Crystal, Case, Method, Remark, Result
Co adatom on freestanding h-BN monolayer with one missing hexagonal ring (six atoms), -, r2SCAN+rVV10, "not checked against measurements; the atom falls into the opening, which then holds it; leaving the opening costs more", cross-layer diffusion barrier starting at the landing site 0.00 eV
gas-phase dissociative electron attachment e⁻ + Ir(hfac)(C2H4) → Ir(C2H4)⁻ + hfac, hfac: hexafluoroacetylacetonato, B2GP-PLYP-D3(BJ)//ωB97X-D3(BJ), not checked against measurements; a ground state's spin is unsure, thermodynamic energy threshold E_thr at 0 K 3.67 eV